Relaxed structures from a DFT study of these cases:
- the reaction Sn* + CH3CN(g) → Sn(CH3CN)* at a top Sn atom (originally bonded to 6 F) on SnF4(001)
- the reaction Sn(CH3CN)* + 4 F* → Sn vacancy + SnF4(CH3CN)(g) at a top Sn atom (originally bonded to 6 F) on SnF4(001)
- the reaction Sn* + 4 F* → Sn vacancy + SnF4(g) at a top Sn atom (originally bonded to 6 F) on SnF4(001)
- the reaction Sn* + 4 F* + CH3CN(g) → Sn vacancy + SnF4(CH3CN)(g) at a top Sn atom (originally bonded to 6 F) on SnF4(001)
- the etch reaction SnF4(s) + CH3CN(g) → SnF4(CH3CN)(g) of bulk SnF4 (I4/mmm)
- a top Sn atom (originally bonded to 6 F) carrying 1 CH3CN on SnF4(001)

They can include metastable forms and reference structures, such as a clean host or a free molecule. Learned potentials proposed many of the starting structures, and made any amorphous part.

A slab (2 C, 120 F, 3 H, 1 N and 30 Sn atoms), relaxed in r2SCAN+rVV10 with the first 40 atoms held:
156
Lattice="12.8433 0 0 0.0001 12.8432 0 0 0 30" pbc="T T F"
F 6.421 -0.001 6
F 2.568 1.284 6
F 11.558 2.568 6
F 7.705 3.852 6
F 3.853 5.136 6
F 0 6.421 6
F 8.99 7.705 6
F 5.137 8.99 6
F 1.284 10.274 6
F 10.274 11.558 6
Sn 6.421 -0.001 7.871
F 4.495 0.642 7.851
F 10.916 0.641 7.852
Sn 2.568 1.284 7.872
F 0.641 1.926 7.852
F 7.064 1.926 7.851
Sn 11.558 2.568 7.872
F 3.21 3.21 7.852
F 9.632 3.211 7.852
Sn 7.705 3.852 7.872
F 5.779 4.495 7.852
F 12.201 4.494 7.852
Sn 3.852 5.137 7.872
F 1.926 5.779 7.852
F 8.348 5.779 7.852
Sn -0.001 6.421 7.871
F 4.495 7.063 7.851
F 10.916 7.063 7.852
Sn 8.99 7.705 7.872
F 0.642 8.347 7.852
F 7.063 8.348 7.852
Sn 5.137 8.989 7.872
F 3.21 9.632 7.852
F 9.633 9.632 7.852
Sn 1.284 10.274 7.872
F 5.779 10.916 7.852
F 12.201 10.916 7.852
Sn 10.274 11.558 7.872
F 1.927 12.2 7.852
F 8.348 12.2 7.852
F 0.012 0 9.819
F 6.422 0.003 9.761
F 2.571 1.287 9.761
F 8.986 1.284 9.795
F 5.142 2.575 9.81
F 11.556 2.568 9.762
F 1.271 3.86 9.829
F 7.708 3.851 9.76
F 3.853 5.139 9.761
F 10.275 5.131 9.834
F -0.001 6.42 9.761
F 6.419 6.408 9.822
F 2.566 7.701 9.828
F 8.988 7.699 9.762
F 5.137 8.995 9.762
F 11.565 8.984 9.819
F 1.286 10.274 9.761
F 7.703 10.276 9.78
F 3.853 11.561 9.806
F 10.271 11.556 9.762
Sn -0.001 -0.001 11.71
F 4.498 0.644 11.699
F 10.923 0.642 11.672
Sn 8.991 1.279 11.684
F 0.648 1.924 11.73
F 7.073 1.954 11.697
Sn 5.136 2.571 11.7
F 3.21 3.227 11.687
F 9.619 3.208 11.729
Sn 1.285 3.854 11.72
F 5.795 4.492 11.731
F 12.2 4.485 11.73
Sn 10.275 5.133 11.724
F 8.334 5.733 11.732
F 1.928 5.784 11.735
Sn 6.421 6.419 11.712
F 4.495 7.066 11.711
F 10.919 7.059 11.711
Sn 2.57 7.709 11.719
F 0.642 8.345 11.722
F 7.064 8.342 11.671
Sn 11.559 8.987 11.71
F 3.199 9.64 11.697
F 9.629 9.616 11.688
Sn 7.705 10.267 11.668
F 5.79 10.949 11.707
F 12.21 10.91 11.703
Sn 3.852 11.562 11.696
F 1.928 12.213 11.713
F 8.328 12.198 11.694
F 9.061 1.217 13.565
F 5.05 2.61 13.581
F 1.31 3.855 13.609
F 10.277 5.128 13.61
F 6.436 6.452 13.599
F 2.567 7.744 13.608
F 5.116 9.036 13.626
F 11.557 8.979 13.599
F 7.699 10.223 13.552
F 10.291 11.508 13.62
F 3.844 11.559 13.583
F 12.828 12.838 13.6
F 6.437 0.286 13.707
F 2.616 1.289 13.719
F 11.549 2.554 13.718
F 3.911 5.224 13.729
F 12.831 6.411 13.705
F 8.99 7.614 13.669
F 1.256 10.31 13.7
F 7.626 3.59 13.901
F 7.055 8.375 15.547
Sn 5.175 9.165 15.507
F 5.819 11.093 15.467
Sn 10.184 11.5 15.504
F 8.211 11.937 15.455
Sn 6.496 0.297 15.593
F 10.869 0.585 15.599
Sn 2.614 1.33 15.604
F 0.66 1.932 15.608
Sn 11.538 2.541 15.606
F 3.271 3.272 15.62
Sn 3.934 5.235 15.617
F 1.969 5.831 15.603
Sn 0.017 6.408 15.592
Sn 8.942 7.57 15.556
F 0.628 8.368 15.598
F 9.652 9.526 15.555
F 3.22 9.733 15.627
Sn 1.252 10.315 15.585
F 1.842 12.26 15.649
F 4.423 0.363 15.723
F 9.732 3.439 15.709
F 12.295 4.453 15.663
F 5.889 4.768 15.718
F 8.325 5.659 15.689
F 10.897 6.993 15.658
F 4.484 7.234 15.683
F 12.134 10.912 15.667
Sn 7.639 3.598 15.789
F 8.139 1.515 15.929
F 5.962 2.257 15.971
F 8.884 7.758 17.435
F 5.309 9.309 17.393
F 10.004 11.513 17.392
F 2.614 1.367 17.481
F 11.577 2.434 17.479
F 3.844 5.229 17.491
F 0.031 6.454 17.467
F 1.266 10.279 17.462
N 6.625 12.544 17.612
F 7.698 3.749 17.657
C 7.024 11.716 18.306
H 8.095 9.984 18.553
C 7.508 10.681 19.16
H 6.66 10.149 19.595
H 8.149 11.108 19.933

A slab (2 C, 120 F, 3 H, 1 N and 30 Sn atoms), relaxed in r2SCAN+rVV10 with the first 40 atoms held:
156
Lattice="12.8433 0 0 0.0001 12.8432 0 0 0 30" pbc="T T F"
F 6.421 -0.001 6
F 2.568 1.284 6
F 11.558 2.568 6
F 7.705 3.852 6
F 3.853 5.136 6
F 0 6.421 6
F 8.99 7.705 6
F 5.137 8.99 6
F 1.284 10.274 6
F 10.274 11.558 6
Sn 6.421 -0.001 7.871
F 4.495 0.642 7.851
F 10.916 0.641 7.852
Sn 2.568 1.284 7.872
F 0.641 1.926 7.852
F 7.064 1.926 7.851
Sn 11.558 2.568 7.872
F 3.21 3.21 7.852
F 9.632 3.211 7.852
Sn 7.705 3.852 7.872
F 5.779 4.495 7.852
F 12.201 4.494 7.852
Sn 3.852 5.137 7.872
F 1.926 5.779 7.852
F 8.348 5.779 7.852
Sn -0.001 6.421 7.871
F 4.495 7.063 7.851
F 10.916 7.063 7.852
Sn 8.99 7.705 7.872
F 0.642 8.347 7.852
F 7.063 8.348 7.852
Sn 5.137 8.989 7.872
F 3.21 9.632 7.852
F 9.633 9.632 7.852
Sn 1.284 10.274 7.872
F 5.779 10.916 7.852
F 12.201 10.916 7.852
Sn 10.274 11.558 7.872
F 1.927 12.2 7.852
F 8.348 12.2 7.852
F 2.567 1.283 9.761
F 8.991 1.292 9.787
F 5.129 2.574 9.776
F 11.565 2.57 9.761
F 1.283 3.85 9.833
F 7.705 3.856 9.761
F 3.85 5.135 9.762
F 10.281 5.138 9.83
F 0.002 6.426 9.762
F 6.421 6.431 9.819
F 2.563 7.715 9.84
F 8.993 7.704 9.761
F 5.13 8.985 9.761
F 11.562 8.987 9.838
F 1.281 10.274 9.761
F 7.722 10.256 9.805
F 3.83 11.554 9.798
F 10.283 11.555 9.761
F 0.016 12.839 9.825
F 6.416 12.842 9.762
F 5.773 10.88 11.635
Sn 0 0.001 11.714
F 4.464 0.654 11.681
F 10.915 0.653 11.673
Sn 8.994 1.283 11.678
F 0.659 1.923 11.729
F 7.071 1.931 11.659
Sn 5.14 2.57 11.664
F 3.205 3.179 11.726
F 9.652 3.206 11.707
Sn 1.285 3.854 11.724
F 5.769 4.499 11.684
F 12.203 4.505 11.731
Sn 10.275 5.138 11.72
F 1.92 5.782 11.708
F 8.35 5.789 11.703
Sn 6.421 6.422 11.709
F 4.497 7.067 11.72
F 10.923 7.062 11.726
Sn 2.567 7.705 11.73
F 7.061 8.347 11.727
Sn 11.556 8.991 11.728
F 3.186 9.642 11.743
F 9.625 9.629 11.727
Sn 7.704 10.275 11.696
F 12.208 10.914 11.732
Sn 3.855 11.557 11.687
F 1.924 12.186 11.731
F 8.378 12.19 11.668
F 0.652 8.384 11.758
F 5.185 2.559 13.549
F 6.466 12.784 13.484
F 12.721 0.027 13.592
F 8.99 1.278 13.568
F 1.298 3.87 13.609
F 7.742 3.859 13.606
F 10.257 5.15 13.61
F 6.421 6.393 13.599
F 2.575 7.68 13.615
F 11.529 9 13.614
F 7.664 10.294 13.588
F 3.995 11.554 13.567
F 11.61 2.613 13.727
F 3.827 5.096 13.669
F 0.019 6.478 13.726
F 8.965 7.699 13.705
F 5.095 8.965 13.726
F 10.224 11.576 13.721
F 2.423 1.03 13.824
F 1.357 10.539 13.903
Sn 6.373 12.795 15.366
F 4.605 0.838 15.463
F 7.142 1.839 15.451
Sn 7.721 3.815 15.491
F 5.778 4.394 15.529
F 10.931 0.689 15.612
Sn 11.636 2.641 15.615
F 3.204 3.037 15.553
F 9.65 3.228 15.597
Sn 3.8 4.961 15.553
Sn 0.038 6.57 15.613
F 10.907 7.142 15.637
Sn 8.959 7.72 15.591
F 7.008 8.312 15.596
F 0.657 8.486 15.645
Sn 5.042 8.89 15.61
F 5.752 10.912 15.646
Sn 10.292 11.587 15.605
F 8.268 12.198 15.635
Sn 2.461 0.996 15.714
F 12.156 4.619 15.653
F 8.328 5.748 15.65
F 1.932 5.76 15.665
F 4.524 6.912 15.676
F 3.098 9.332 15.718
F 9.502 9.685 15.65
F 12.072 10.68 15.726
F 0.761 2.231 15.759
Sn 1.348 10.538 15.794
F 3.014 11.826 15.923
F 0.821 12.592 15.989
F 7.585 3.647 17.373
F 3.906 4.883 17.434
N 6.259 0.25 17.47
F 11.503 2.608 17.488
F 0.026 6.524 17.489
F 8.927 7.689 17.467
F 5.178 8.999 17.48
F 10.147 11.687 17.475
F 2.82 1.246 17.556
F 1.284 10.315 17.654
C 5.901 0.99 18.276
H 5.628 2.929 18.866
C 5.449 1.922 19.256
H 4.379 1.775 19.413
H 6.004 1.787 20.186

A slab (2 C, 120 F, 3 H, 1 N and 30 Sn atoms), relaxed in r2SCAN+rVV10 with the first 40 atoms held:
156
Lattice="12.8433 0 0 0.0001 12.8432 0 0 0 30" pbc="T T F"
F 6.421 -0.001 6
F 2.568 1.284 6
F 11.558 2.568 6
F 7.705 3.852 6
F 3.853 5.136 6
F 0 6.421 6
F 8.99 7.705 6
F 5.137 8.99 6
F 1.284 10.274 6
F 10.274 11.558 6
Sn 6.421 -0.001 7.871
F 4.495 0.642 7.851
F 10.916 0.641 7.852
Sn 2.568 1.284 7.872
F 0.641 1.926 7.852
F 7.064 1.926 7.851
Sn 11.558 2.568 7.872
F 3.21 3.21 7.852
F 9.632 3.211 7.852
Sn 7.705 3.852 7.872
F 5.779 4.495 7.852
F 12.201 4.494 7.852
Sn 3.852 5.137 7.872
F 1.926 5.779 7.852
F 8.348 5.779 7.852
Sn -0.001 6.421 7.871
F 4.495 7.063 7.851
F 10.916 7.063 7.852
Sn 8.99 7.705 7.872
F 0.642 8.347 7.852
F 7.063 8.348 7.852
Sn 5.137 8.989 7.872
F 3.21 9.632 7.852
F 9.633 9.632 7.852
Sn 1.284 10.274 7.872
F 5.779 10.916 7.852
F 12.201 10.916 7.852
Sn 10.274 11.558 7.872
F 1.927 12.2 7.852
F 8.348 12.2 7.852
F 6.424 -0.001 9.761
F 2.572 1.283 9.762
F 8.997 1.278 9.8
F 5.137 2.569 9.791
F 11.56 2.565 9.761
F 7.708 3.849 9.761
F 1.276 3.856 9.822
F 3.852 5.137 9.761
F 10.282 5.149 9.825
F -0.001 6.423 9.761
F 6.419 6.413 9.817
F 2.565 7.704 9.826
F 8.99 7.709 9.761
F 5.134 8.993 9.761
F 11.555 8.992 9.835
F 1.277 10.275 9.762
F 7.708 10.276 9.802
F 3.85 11.559 9.798
F 10.274 11.556 9.76
F 12.832 12.841 9.827
Sn 12.842 0 11.718
F 4.526 0.633 11.703
F 10.911 0.624 11.732
Sn 8.991 1.285 11.689
F 0.644 1.926 11.708
F 7.06 1.917 11.69
Sn 5.137 2.57 11.68
F 3.214 3.216 11.687
F 9.652 3.209 11.678
Sn 1.285 3.851 11.713
F 5.787 4.494 11.7
F 12.204 4.491 11.73
Sn 10.274 5.136 11.716
F 1.922 5.78 11.717
F 8.348 5.78 11.719
Sn 6.42 6.423 11.708
F 4.493 7.071 11.712
F 10.909 7.063 11.727
Sn 2.565 7.706 11.717
F 7.058 8.344 11.679
F 0.639 8.352 11.717
Sn 11.554 8.989 11.725
F 3.197 9.635 11.708
F 9.63 9.643 11.73
Sn 7.701 10.273 11.691
F 5.775 10.927 11.695
F 12.157 10.929 11.741
Sn 3.847 11.559 11.688
F 1.921 12.194 11.687
F 8.374 12.192 11.693
F 2.605 1.279 13.623
F 9.004 1.375 13.57
F 5.131 2.582 13.566
F 1.32 3.847 13.602
F 10.277 5.109 13.605
F 6.414 6.437 13.597
F 2.556 7.706 13.606
F 11.55 8.983 13.611
F 7.648 10.197 13.573
F 3.827 11.572 13.574
F 0.028 12.833 13.605
F 11.641 2.503 13.722
F 7.728 3.842 13.671
F 3.877 5.165 13.67
F 12.834 6.422 13.696
F 8.974 7.7 13.721
F 5.086 9.027 13.687
F 1.209 10.288 13.696
F 6.671 12.757 13.693
F 9.993 11.644 13.894
F 4.671 0.606 15.468
Sn 2.742 1.238 15.505
F 6.799 1.995 15.596
Sn 11.656 2.484 15.609
F 3.308 3.195 15.579
F 9.692 3.154 15.607
Sn 7.75 3.802 15.557
F 12.251 4.445 15.592
F 5.838 4.57 15.608
Sn 3.89 5.161 15.556
F 1.944 5.781 15.597
F 8.352 5.751 15.627
Sn 12.827 6.399 15.584
F 4.48 7.111 15.644
Sn 8.958 7.722 15.609
F 0.565 8.356 15.642
F 7.011 8.394 15.605
Sn 5.068 9.076 15.573
F 3.092 9.61 15.614
Sn 1.137 10.317 15.582
F 5.488 11.067 15.633
F 1.949 12.21 15.599
Sn 6.716 12.756 15.58
F 11.19 0.532 15.718
F 0.811 1.933 15.687
F 10.872 6.965 15.656
F 9.848 9.533 15.706
F 12.06 10.941 15.658
Sn 10.019 11.623 15.782
F 8.68 0.456 15.942
F 7.924 11.127 15.951
F 2.918 1.191 17.396
F 7.735 3.727 17.439
F 3.874 5.096 17.436
F 11.641 2.581 17.485
F 0.027 6.374 17.46
F 8.873 7.676 17.484
F 5.102 9.108 17.455
F 1.221 10.354 17.46
N 6.236 0.114 17.623
F 10.166 11.576 17.652
C 5.597 0.401 18.533
H 4.544 1.81 19.598
H 3.902 0.156 19.67
C 4.814 0.755 19.674
H 5.388 0.574 20.584

A molecule (2 C, 4 F, 3 H, 1 N and 1 Sn atoms), relaxed in r2SCAN+rVV10:
11
pbc="F F F"
Sn -1.716 -1.502 0.248
F -0.538 -2.585 -0.78
F -3.141 -2.749 0.439
F -1.316 -1.253 2.09
F -2.674 -0.125 -0.647
N -0.003 -0.003 0.013
C 0.853 0.746 -0.117
C 1.929 1.688 -0.28
H 2.73 1.231 -0.86
H 1.565 2.572 -0.803
H 2.312 1.98 0.697
